Zr2Ti4CuAgN2 (space group I4/mmm) was studied in r²SCAN (remark: doubtful: the cell and its end members may not have kept one structure), where its energy of mixing from ZrTi2AgN and ZrTi2CuN in the P4/mmm structure equals 4.371 meV/atom.